Simulation summary

Ti2MoPd [P4/mmm, No. 123], substitutional Cr on the Mo site, substituted fraction x = 1/8 | SevenNet-0 (machine-learned potential) | substitution energy: 0.22 eV
PtV2Te6, neutral Te vacancy (next to 1 Pt and 2 V) in a sheet, 27-atom cell, μ_i = μ_i(pure element) | r2SCAN+D3(BJ) | formation energy: 1.39 eV
MnGaSn, (001) film, thickness t ≈ 12 Å | PBEsol+DMFT | calculated band gap: 0.00 eV
In2Al2Se3S [Cm, No. 8] | PBEsol (remark: doubtful: the cell and its end members may not have kept one structure) | energy of mixing from InAlS2 and InAlSe2 in the C2/m structure: 6.520 meV/atom
Hf2CuGa2 [P4/mbm, No. 127] | PBEsol | bulk modulus: 137 GPa
Ti3Rh [Cmcm, No. 63], (001) surface, 13.1 Å thick film | r2SCAN+SOC (remark: doubtful: it includes the strain energy of another functional's geometry) | surface energy: 2.19 J/m2
Fe14CoPt [Pm-3m, No. 221], neutral Fe vacancy (site 1 of 3), 32-atom cell, μ_i = μ_i(pure element) | r2SCAN | formation energy: 1.91 eV
Mo [Im-3m, No. 229] | SG4 | bulk modulus: 281 GPa [observed: bulk modulus = 260 GPa (bcc, 293 K, adiabatic)]
Ca4Pd2Au [R-3m, No. 166], (0001) surface, 8.1 Å thick film | PBEsol | work function: 2.61 eV
Co3Ni2Ag3 [Cmmm, No. 65] | AM05+SOC | magnetic moment: 0.77 μB/atom
Au7In2Ga2 [C2/m, No. 12] | PBEsol | lattice constant b: 8.864 Å | lattice constant c: 4.218 Å | density: 13.60 g/cm³ | mean distance to the nearest neighbour: 2.624 Å | β of the conventional cell: 108.4 ° | mean distance from In to its 8 nearest neighbours: 2.870 Å
Zn2Hg2SSeTe2 [Pmm2, No. 25] | r2SCAN | density: 6.672 g/cm³ | mean distance to the nearest neighbour: 2.549 Å | mean distance from Zn to its 4 nearest neighbours: 2.544 Å | mean distance from Hg to its 4 nearest neighbours: 2.724 Å